First-principles data

formula; space group; theory; calculated band gap [eV]
Al2GaSb3; R3; HSE06; 1.1